DFT results

HISS gives a La atom occupying a Hf lattice site next to a Zr atom occupying a Hf lattice site in m-hafnia (total magnetic moment 1 μB for q = 0 and 0 μB for q = -1) (remark: such values missed their lab check) a vertical emission energy for radiative electron capture at charge state 0 of 3.66 eV. r2SCAN predicts that a Hf atom occupying a Ga lattice site next to a Ga-site vacancy in β-gallium(III) oxide (on Ga bonded to 4 O at 1.84 Å on average and Ga bonded to 4 O at 1.84 Å on average, magnetization 1 μB per cell at charge -1 and 0 μB per cell at charge -2, not the lowest-energy form at charge -2) (remark: it has rearranged away from the named sites; one charge is never the lowest (negative U); such energies were too low in their lab check) has a vertical emission energy for radiative electron capture at charge state -1 of 0.49 eV and a vertical electron photoionization energy of the defect in charge state -2 of 2.39 eV.